Simulation summary

[DFT (PBEsol)] Ti-Ta-Al compound TiTaAl4 in Amm2, Ga_{Al} center (site 2 of 4), 1 in 24: energy of substitution = -0.07 eV
[PW91] WRuO4 in Cmmm, (100) surface, 3.4 Å film (remark: doubtful: it includes the strain energy of another functional's geometry): surface energy σ = 1.92 J/m²
[HSEsol] 2H-SnS2 in P-3m1, sheet, 1 layer: calculated band gap = 2.31 eV; vs experimental value: SnS2 (P-3m1): band gap 2.27 eV (monolayer)
[DFT (PBEsol)] Fe-Pt-Ni compound FePtNi4 in P3m1: lattice parameter a = 2.561 Å, lattice constant c = 12.24 Å
[DFT (PBE)] Tl-Pb compound TlPb in R-3m: electronic DOS in a window of about ±0.4 eV centered on the Fermi energy = 0.449 states/eV per atom
[MEAM (force field)] Co-Pt compound Co5Pt in P2/m, (001)-oriented surface, 18.4 Å film: surface energy σ = 1.75 J/m²
[DFT (PBE)] ordered AgAl0.75Ga0.25SeTe in C2: effective mass of electrons = 0.10 m_e
[DFT (PBEsol)] Bi2InS2SbTe4, Pb_{Bi} center (site 2 of 2) in a sheet, 1 in 4: WF = 5.32 eV